First-principles data

compound & space group & case & functional & remark & result \\
\hline
TaMoSSe₃ & P3m1, No. 156 & Br-on-S substitution, substitution level 1/4 & PET-MAD-S 1.6 (machine-learned potential) & doubtful: it includes the strain energy of another functional's geometry & substitution energy 0.87 eV \\
BiSeI & Pnma & (010) surface, 6.3 Å film & GGA-PBE & - & mean distance to the nearest neighbour 2.817 Å; distance between the film's outermost nuclei 4.246 Å; shortest distance between two atoms 2.546 Å \\
Mn₂ZnAl intermetallic & P4/mmm, No. 123 & (110)-oriented surface, slab thickness = 7.7 Å & MACE-MPA-0 (machine-learned potential) & - & surface energy 1.69 J/m² \\
Sn₂Ge₃SiN₈ & Cm, No. 8 & In-on-Ge substitution (6-fold site), substitution level 1/6 & GGA-PBEsol & - & lattice constant a 10.42 Å; lattice constant b 5.993 Å; lattice constant c 6.052 Å; mean distance from the doped site to its 6 nearest neighbours 2.171 Å; change in volume per atom 2.801 % \\
Hf₄Zr₃ScSi₄Ge₄ & Cm, No. 8 & - & SevenNet-l3i5 (machine-learned potential) & - & bulk modulus 130 GPa \\
half-Heusler LuAuSn & - & (110)-oriented surface, slab thickness = 11.8 Å & GGA-PBE & - & density of states within about 0.2 eV of the Fermi level 0.437 states/eV per atom \\
alpha-La₂S₃ & - & (010)-oriented surface, slab thickness = 8.2 Å & DFT-LDA & - & mean distance to the nearest neighbour 2.718 Å; distance between the film's outermost nuclei 6.454 Å; shortest distance between two atoms 2.666 Å \\
SrInAl₂Sb (strontium indium aluminum antimonide) & P3m1, No. 156 & - & GGA-PBEsol & - & density of states within about 0.4 eV of the Fermi level 0.319 states/eV per atom \\
Al₄As₃Sb & Pmm2, No. 25 & - & r²SCAN & - & lattice constant a 4.104 Å; lattice constant b 8.218 Å; lattice constant c 5.791 Å; density 3.864 g/cm³; mean distance to the nearest neighbour 2.487 Å; mean distance from Al to its 4 nearest neighbours 2.514 Å \\
ScInN₂ (scandium indium nitride) & P2/m, No. 10 & neutral In vacancy (site 2 of 2), 24-atom host supercell, chemical potentials taken from the elemental phases & GGA-PBE & doubtful: it includes the strain energy of another functional's geometry & defect formation energy 4.27 eV \\
MgAg intermetallic & Pm-3m, No. 221 & - & r2SCAN+D3(BJ) & - & density of states within about 0.2 eV of the Fermi level 0.259 states/eV per atom; mean Fermi velocity 13.41 10⁵ m/s \\
ScZnAlO₄ (scandium zinc aluminum oxide) & R3m, No. 160 & Ti-on-Sc substitution, substitution level 1/4 & DFT-LDA & doubtful & substitution energy 2.23 eV \\